Crystal & Symmetry & Case & Theory & Result & experiment \\
\hline
Zn4Al12GeN2O27 & P-1 & - & r2SCAN+rVV10 & crystallographic density D_x 4.12 g/cm^3; cohesive energy E_c 5.69 eV/atom & - \\
orthorhombic ScMoBC & Cmcm, #63 & - & GGA-PBEsol & formation enthalpy -0.56 eV/atom & - \\
silicon-I(111) slab & - & - & r²SCAN & E_surf 1.77 J/m² & surface energy = 1.2 J/m² (single crystal, (111) face, low temperature, cleavage) \\
TlRaO3 & I4/mcm & - & r2SCAN, quasi-harmonic to first order & r2SCAN-calculated average linear thermal expansivity at T = 300 K 18.8 ppm/K; average Grüneisen parameter at 300 K (r2SCAN) 2.24; thermal pressure coefficient αK_T at 300 K calculated with r²SCAN 5.14 MPa/K & - \\
Th2Ir3Al & R-3m & - & r²SCAN & net spin moment 0.00 μB per atom & - \\
orthorhombic cesium tin phosphide (Cs2SnP2) & Ibam, #72 & - & HSE & computed smallest direct gap 2.42 eV & - \\
rhombohedral thallium neodymium selenide (TlNdSe2) & R-3m, #166 & carriers: holes & full matrix elements in PBEsol, on HSE06's bands & hole mobility calculated with full matrix elements 130 cm²/(V s) & - \\
monoclinic actinium tantalum oxide (AcTaO4) & P21/c, #14 & temperature: 300 & r²SCAN & c-axis lattice thermal conductivity at 300 K from the Boltzmann transport equation with r2SCAN 1.29 W/(m·K) & - \\
pyrochlore indium germanate & - & - & r²SCAN & formation enthalpy -1.84 eV/atom & - \\
H-LaBO3 & P21/m & - & r²SCAN & formation enthalpy -3.33 eV/atom & - \\
tetragonal YSiF & P4/nmm, #129 & - & r²SCAN & cell volume per atom 17.9 Å³ per atom & - \\
NaN3 & C2/m & - & HSE & computed smallest direct gap 5.87 eV & - \\
orthorhombic mercury tantalum tungsten sulfide (Hg3TaW2S6) & Pmc21, #26 & - & r2SCAN+rVV10 & shear modulus 21 GPa; tensile modulus 55 GPa & - \\
cubic rhenium iron silicide (ReFe3Si4) & Im-3m, #229 & - & r²SCAN & formation enthalpy -0.15 eV/atom & - \\
rhombohedral yttrium nitride (Y2N) & R-3m, #166 & (10-14) face & r2SCAN+rVV10 & E_surf 1.18 J/m² & - \\
monoclinic BAsO3 & Cc, #9 & - & r²SCAN & ε_s 4.8 & - \\